First-principles data

At the DFT-HSE06 level, S-site Br (site 3 of 3) in rhombohedral Cd₅ZnS₅Se in R3, no. 146 (1 of 10 replaced) shows a calculated widest gap near the Fermi level of 1.761 eV and a calculated gap between filled and empty levels of 0.000 eV.

According to DFT-HSE06, O-site P (site 5 of 8) in monoclinic BaHf₂O₅ in C2/m, no. 12 (1 of 30 replaced) (remark: doubtful) has a calculated widest gap near the Fermi level of 1.807 eV.

According to DFT-PBEsol, O-site N in trigonal Zr₂O in P3̄m1, no. 164 (1 of 9 replaced) has a substitution energy of 1.4 eV.

According to DFT-PBEsol, a (101) surface slab of Co₃Ni₂Al₅ (~11 Å slab cut parallel to the {510} planes of the cubic parent structure) has a lattice constant a of 2.819 Å, a lattice constant b of 14.68 Å, a mean distance to the nearest neighbour of 2.414 Å and a height between the outermost atoms of 10.38 Å.